Computed values

crystal & space group & case & functional & remark & substitution energy [eV] \\
\hline
tetragonal KNb$_{4}$O$_{5}$F & P4/mmm & N substituting for O (4-fold site), 1 in 15 & r²SCAN & - & 2.5 \\
beta-Li$_{3}$PO$_{4}$ & - & Sn substituting for P, 1 in 4 & WC & doubtful: it includes the strain energy of another functional's geometry & 7.1 \\
tetragonal ZnAlGaSe$_{4}$ & I$\bar{4}$ & Ge substituting for Ga, 1 in 5 & PET-OMat-S (machine-learned potential) & - & 1.4 \\
monoclinic SnGeO$_{4}$ & P2/c & H substituting for O (next to 1 Ge and 2 Sn), 1 in 16 & r²SCAN & - & 4.8 \\
hexagonal YRu$_{3}$B$_{2}$ & P6/mmm & Ti substituting for Y, 1 in 6 & LDA & doubtful: it includes the strain energy of another functional's geometry & 0.9 \\
rhombohedral HfZrCN & R3m & Mo substituting for Hf, 1 in 7 & r2SCAN+SOC & doubtful: it includes the strain energy of another functional's geometry & 2.7 \\
triclinic Sb$_{4}$Se$_{3}$Te$_{3}$ & P$\bar{1}$ & P substituting for Se (6-fold site), 1 in 9 & PBE+D3(BJ) & doubtful & 1.1 \\
monoclinic TiAl & C2/m & vanadium substituting for Ti, 1 in 18 & GGA-PBEsol & - & 0.6 \\
zincblende AlN & - & Se substituting for N, 1 in 27 & PET-OMat-S (machine-learned potential) & - & 3.7 \\
TaNbO5 & Pm & Mo substituting for Nb, 1 in 4 & TPSS & doubtful: it includes the strain energy of another functional's geometry & 2.5 \\
monoclinic Mg$_{2}$Zn$_{2}$SiGeS$_{8}$ & C2/m & In substituting for Zn, 1 in 4 & GGA-PBEsol & - & -0.2 \\
orthorhombic NbMo$_{3}$S$_{8}$ & Pmm2 & Al substituting for Mo (site 1 of 3), 1 in 6 & r2SCAN+D3(BJ) & - & 3.1 \\